Simulation summary

With GGA-PBEsol, we obtain for Sn2GeSiO6 (space group R3) a D_calc of 5.099 g/cm³, an average distance from each atom to its closest neighbor of 1.874 angstrom, a unit-cell edge length a of 4.849 angstrom, a length of lattice vector c of 20.82 angstrom and a Sn-site bond length averaged over the 3 nearest neighbours of 2.142 angstrom. Calculations on HfSiC2 (space group P3m1) ((0001)-plane biaxial strain: -1.5%) with GGA-PBE (remark: doubtful) yield a strain energy per atom of 6.566 meV per atom. With PET-OMat-S (machine-learned potential), we obtain for Au7In3 (space group C2) (remark: without LO-TO splitting) a highest optical phonon frequency at Γ of 145 cm^-1. Calculations on MnPd2 (space group Pnma) ((001)-plane biaxial strain: -2%) with GGA-PBEsol yield a unit-cell edge length a of 5.290 angstrom, a unit cell dimension b of 3.851 angstrom, a length of lattice vector c of 8.179 angstrom, a D_calc of 10.67 g/cm³, an average distance from each atom to its closest neighbor of 2.631 angstrom and a minimum first-shell distance around Mn of 2.627 angstrom.